At the DFT (PBEsol) level, monoclinic AlCd₂Ru (Pm) (on the lattice of NiCd2Al) shows a mean distance to the closest neighbouring atom of 2.594 Å and a ⟨d⟩ from the Ru site to its 10 NNs of 2.708 Å. According to rVV10, monoclinic Sn₄S₂TeSe (Pm) (on the lattice of Ge4S2TeSe) has a mean distance to the closest neighbouring atom of 2.702 Å and a ⟨d⟩ from the Sn site to its 3 NNs of 2.756 Å. At the DFT (PBEsol) level, In2Al2S3Se (Pm) (+1.5% biaxial strain in the (010) plane, other dimensions held) shows a mean distance to the closest neighbouring atom of 2.453 Å, a shortest Se–neighbor distance in the first coordination shell of 2.651 Å and a maximum distance from Se to its first-shell neighbors of 2.678 Å. According to DFT (PBEsol), GeTiO4 (P-6m2) (on the lattice of GeSiO4) (remark: doubtful) has a mean distance to the closest neighbouring atom of 1.667 Å. According to r2SCAN meta-GGA, cubic TaFePb₂O₆ (Fm3̄m) (+3% uniaxial strain along [111], other dimensions held) (remark: not the ground state) has a mean distance to the closest neighbouring atom of 2.168 Å, a shortest Ta–neighbor distance in the first coordination shell of 1.997 Å and a maximum distance from Ta to its first-shell neighbors of 1.997 Å. According to DFT (PBEsol), Bi2Al4O9 (Pbam) (-2.25% biaxial strain in the (001) plane, other dimensions held) has a mean distance to the closest neighbouring atom of 1.844 Å, a shortest O–neighbor distance in the first coordination shell of 1.734 Å and a maximum distance from O to its first-shell neighbors of 2.167 Å. At the DFT-LDA level, Ti2PtNiSi4 (Pm) (+1% biaxial strain in the (001) plane, other dimensions held) shows a mean distance to the closest neighbouring atom of 2.389 Å, a shortest Ni–neighbor distance in the first coordination shell of 2.271 Å and a maximum distance from Ni to its first-shell neighbors of 2.378 Å. According to DFT (PBE), trigonal LuLaO₃ (P3m1) (+2.25% shear strain between [0001] and [1-100]) has a mean distance to the closest neighbouring atom of 2.273 Å, a shortest O–neighbor distance in the first coordination shell of 2.143 Å and a maximum distance from O to its first-shell neighbors of 3.142 Å. At the DFT (PBE) level, tetragonal FeO (P4₂/mmc) (on the lattice of CuO) shows a mean distance to the closest neighbouring atom of 1.966 Å and a ⟨d⟩ from the Fe site to its 4 NNs of 1.966 Å. At the r2SCAN meta-GGA level, orthorhombic MoNbC₂ (Pmm2) (+1% biaxial strain in the (001) plane, other dimensions held) shows a mean distance to the closest neighbouring atom of 2.227 Å, a shortest C–neighbor distance in the first coordination shell of 2.199 Å and a maximum distance from C to its first-shell neighbors of 2.283 Å. At the DFT (PBEsol) level, AsTaO2Se2 (Cmmm) (on the lattice of VTaO2Se2) shows a mean distance to the closest neighbouring atom of 2.172 Å and a ⟨d⟩ from the As site to its 2 NNs of 2.061 Å. According to DFT-LDA, tetragonal Ta₂Si (I4/mcm) (+2% biaxial strain in the (100) plane, other dimensions held) has a mean distance to the closest neighbouring atom of 2.606 Å, a shortest Si–neighbor distance in the first coordination shell of 2.554 Å and a maximum distance from Si to its first-shell neighbors of 2.635 Å. At the r2SCAN meta-GGA level, tetragonal Nb₂Al₂Ca₃BaO₁₂ (I4mm) (on the lattice of BaSr3Al2Nb2O12) shows a mean distance to the closest neighbouring atom of 2.078 Å and a ⟨d⟩ from the Ca site to its 12 NNs of 2.795 Å. According to DFT (PBE), trigonal Hg₆S₃Se₂Te (P3m1) (on the lattice of Cd6S3Se2Te) has a mean distance to the closest neighbouring atom of 2.623 Å and a ⟨d⟩ from the Hg site to its 4 NNs of 2.662 Å. At the rVV10 level, trigonal ScGe₂InTe₅ (P3m1) (+1% biaxial strain in the (0001) plane, other dimensions held) shows a mean distance to the closest neighbouring atom of 2.963 Å, a shortest Ge–neighbor distance in the first coordination shell of 2.983 Å and a maximum distance from Ge to its first-shell neighbors of 3.154 Å. According to r2SCAN+D3(BJ), orthorhombic CrO₃ (Ama2) (+3% uniaxial strain along [100]) (remark: doubtful) has a mean distance to the closest neighbouring atom of 1.629 Å and a shortest Cr–neighbor distance in the first coordination shell of 1.584 Å. According to DFT (PBEsol), orthorhombic Ni₆Co₃Fe₂Mn (Pmm2) (on the lattice of MnFe2Pt3Ni6) has a mean distance to the closest neighbouring atom of 2.544 Å and a ⟨d⟩ from the Co site to its 12 NNs of 2.572 Å. According to DFT (PBEsol), monoclinic Ni₄HfSrSi₄ (C2/m) (+3% biaxial strain in the (010) plane, other dimensions held) has a mean distance to the closest neighbouring atom of 2.422 Å, a shortest Hf–neighbor distance in the first coordination shell of 2.972 Å and a maximum distance from Hf to its first-shell neighbors of 3.136 Å. According to DFT (PBE), alpha-quartz GeO2 (P3221) (+1.5% biaxial strain in the (11-20) plane, other dimensions held) has a mean distance to the closest neighbouring atom of 1.768 Å, a shortest Ge–neighbor distance in the first coordination shell of 1.768 Å and a maximum distance from Ge to its first-shell neighbors of 1.773 Å. According to DFT (PBEsol), tetragonal Pd₂CaSi₂ (I4/mmm) (on the lattice of EuPd2Si2) has a mean distance to the closest neighbouring atom of 2.576 Å and a ⟨d⟩ from the Ca site to its 16 NNs of 3.211 Å. At the DFT (PBE) level, tetragonal Al₂Na₂SiSb (P4mm) (on the lattice of Na2Al2SiGe) shows a mean distance to the closest neighbouring atom of 2.741 Å and a ⟨d⟩ from the Sb site to its 4 NNs of 2.804 Å. At the DFT (PBEsol) level, monoclinic ordered Sn₀.₅Ge₀.₅Se (Pm) (+3.6% shear strain between [001] and [010]) shows a mean distance to the closest neighbouring atom of 2.690 Å, a shortest Se–neighbor distance in the first coordination shell of 2.617 Å and a maximum distance from Se to its first-shell neighbors of 3.251 Å. According to DFT (PBEsol), monoclinic Rh₆ScC₂S₂ (Pm) (+3% biaxial strain in the (100) plane, other dimensions held) has a mean distance to the closest neighbouring atom of 2.102 Å, a shortest Sc–neighbor distance in the first coordination shell of 2.473 Å and a maximum distance from Sc to its first-shell neighbors of 2.556 Å. According to DFT (PBEsol), TiAl3O6 (R3) (+2.25% biaxial strain in the (0001) plane, other dimensions held) has a mean distance to the closest neighbouring atom of 1.918 Å, a shortest O–neighbor distance in the first coordination shell of 1.892 Å and a maximum distance from O to its first-shell neighbors of 2.129 Å. According to DFT (PBE), orthorhombic VHf (Cmmm) (on the lattice of TaV) has a mean distance to the closest neighbouring atom of 2.702 Å and a ⟨d⟩ from the Hf site to its 8 NNs of 2.755 Å. According to DFT (PBE), a 2D form of GeSe (+0.5% biaxial strain in its plane) has a mean distance to the closest neighbouring atom of 2.568 Å, a thickness excluding van der Waals radii of 1.442 Å, a shortest Ge–neighbor distance in the first coordination shell of 2.568 Å and a maximum distance from Ge to its first-shell neighbors of 2.568 Å. According to r2SCAN+rVV10, trigonal PtWSe₄ (P3m1) (on the lattice of WSnSe4) has a mean distance to the closest neighbouring atom of 2.542 Å and a ⟨d⟩ from the Pt site to its 6 NNs of 2.497 Å. According to DFT (PBE), cubic MgO (Fm3̄m) (+1.6% biaxial strain in the (111) plane, other dimensions held) has a mean distance to the closest neighbouring atom of 2.146 Å, a shortest Mg–neighbor distance in the first coordination shell of 2.146 Å and a maximum distance from Mg to its first-shell neighbors of 2.146 Å. At the DFT-LDA level, GaAs (Pa-3) (on the lattice of InAs) shows a mean distance to the closest neighbouring atom of 2.475 Å and a ⟨d⟩ from the Ga site to its 4 NNs of 2.614 Å. At the DFT (PBEsol) level, tetragonal Sn₄PbSe₅ (I4/mmm) (+1.5% uniaxial strain along [100]) (remark: doubtful: the k-mesh, or the interpolation on it, may be too coarse) shows a mean distance to the closest neighbouring atom of 2.962 Å and a shortest Se–neighbor distance in the first coordination shell of 2.946 Å. At the DFT (PBEsol) level, hexagonal Sn₃Zr₅Se (P6₃/mcm) (+1.6% biaxial strain in the (0001) plane, other dimensions held) shows a mean distance to the closest neighbouring atom of 2.862 Å, a shortest Zr–neighbor distance in the first coordination shell of 2.719 Å and a maximum distance from Zr to its first-shell neighbors of 3.212 Å. According to r2SCAN meta-GGA, monoclinic NbTa₅C₂N₄ (Cm) (+3% uniaxial strain along [001], other dimensions held) has a mean distance to the closest neighbouring atom of 2.112 Å, a shortest Ta–neighbor distance in the first coordination shell of 2.062 Å and a maximum distance from Ta to its first-shell neighbors of 2.238 Å.